Calculated properties

With HSE06, we obtain for a neutral Tl vacancy in Tl2Au4S3 [Pmmn] (36-atom cell, from the pure elements) (remark: doubtful: it includes the strain energy of another functional's geometry) a defect formation energy of 1.74 eV.
With MACE-MPA-0 (machine-learned potential), we obtain for a neutral Pb-on-Se antisite (Pb_{Se}) (next to 1 Cd and 2 Pb) in PbCdSeTe [P1, triclinic] (pure-element reservoirs, 36-atom supercell) (remark: doubtful: it includes the strain energy of another functional's geometry) a defect formation energy of 1.51 eV.
Calculations on a neutral S-on-Mo antisite (S_{Mo}) (site 1 of 2) in vanadium molybdenum niobium sulfide (VMo2NbS8) [Cm, monoclinic] (pure-element reservoirs, 24-atom supercell) with PET-OMAD-S (machine-learned potential) (remark: doubtful: it includes the strain energy of another functional's geometry) yield a defect formation energy of 4.90 eV.
Calculations on a neutral Sn vacancy (site 2 of 2) in SnO2 [Pnma] (48-atom cell, O-rich) with PBEsol yield a defect formation energy of 6.81 eV.
With HSE06, we obtain for a neutral P-on-Nb antisite (P_{Nb}) in niobium rhodium phosphide (NbRhP) [Pnma, orthorhombic] (pure-element reservoirs, 24-atom supercell) (remark: doubtful: it includes the strain energy of another functional's geometry) a defect formation energy of 2.42 eV.
Calculations on a neutral vacancy on the O sublattice (V_{O}) (next to 1 Rh and 2 Ta) in rhodium tantalum oxide (RhTaO4) [P2/c, monoclinic] (pure-element reservoirs, 48-atom supercell) with r2SCAN+D3(BJ)-ATM yield a defect formation energy of 5.01 eV.
Calculations on a neutral vacancy on the Te sublattice (V_{Te}) (site 2 of 2) in ordered Hg0.5Zn0.5Te [C222, orthorhombic] (pure-element reservoirs, 24-atom supercell) with r2SCAN yield a defect formation energy of 1.99 eV.
With HSE06, we obtain for a neutral vacancy on the Sn sublattice (V_{Sn}) (site 2 of 2) in Au4Hf2ZrSn4 intermetallic [I-42m, tetragonal] (pure-element reservoirs, 33-atom supercell) (remark: doubtful: it includes the strain energy of another functional's geometry) a defect formation energy of 3.58 eV.
Calculations on a neutral vacancy on the Te sublattice (V_{Te}) (next to 1 Ga and 2 In) in InGa3Se4Te2 [Cm, monoclinic] (pure-element reservoirs, 30-atom supercell) with PET-MAD-S 1.6 (machine-learned potential) yield a defect formation energy of 1.72 eV.
Calculations on a neutral In-on-Au antisite (In_{Au}) in Ni2AuIn intermetallic [P4/mmm, tetragonal] (pure-element reservoirs, 32-atom supercell) with HSE06 (remark: doubtful: it includes the strain energy of another functional's geometry) yield a defect formation energy of -0.12 eV.
With SCAN, we obtain for a neutral vacancy on the Al sublattice (V_{Al}) in Hf4AlC2Se [P-6m2, hexagonal] (pure-element reservoirs, 32-atom supercell) (remark: doubtful: it includes the strain energy of another functional's geometry) a defect formation energy of 3.02 eV.
With PBEsol, we obtain for a neutral vacancy on the Se sublattice (V_{Se}) (site 2 of 4) in MgZn7S4Se4 [P1, triclinic] (pure-element reservoirs, 32-atom supercell) a defect formation energy of 3.22 eV.
Calculations on a neutral vacancy on the Ge sublattice (V_{Ge}) (site 4 of 5) in ordered Ge1.25Si1.75C [P1, triclinic] (pure-element reservoirs, 32-atom supercell) with r2SCAN (remark: doubtful: a label or description may not fit the structure that was computed) yield a defect formation energy of 0.30 eV.
Calculations on a neutral vacancy on the La sublattice (V_{La}) in lanthanum ruthenium platinum arsenide (La2RuPt3As4) [P-4m2, tetragonal] (pure-element reservoirs, 30-atom supercell) with PBEsol yield a defect formation energy of 4.41 eV.
With PBEsol, we obtain for a neutral vacancy on the Mn sublattice (V_{Mn}) (site 2 of 2) in rubidium manganese selenide (Rb2Mn3Se4) [Ibam, orthorhombic] (pure-element reservoirs, 36-atom supercell) (remark: not the ground state) a defect formation energy of 0.16 eV.
Calculations on a neutral vacancy on the In sublattice (V_{In}) (site 1 of 3) in In5Sn2 intermetallic [C2/m, monoclinic] (supercell of 28 atoms, under indium-rich conditions) with PET-OMat-S (machine-learned potential) yield a defect formation energy of 0.31 eV.